A nearest-neighbor N_{O}–N_{O} pair in monoclinic zirconium dioxide (charge +1, spin 1/2, on the O site with 3 Zr at a mean 2.09 Å and the O site with 3 Zr at a mean 2.09 Å, about C1 symmetry, nucleus: Zr with 6 O at 2.09 to 2.27 Å and 1 N at 2.22 Å, 3.03 Å from the atom with the most spin) was studied in r²SCAN on HSE06 geometries (remark: the isotropic part is numerically unsure by about 3 MHz; the isotropic part lacks core polarization; in a test radical the isotropic part was over 25% off the all-electron value), where its a_iso(⁹¹Zr) equals -54.8 MHz.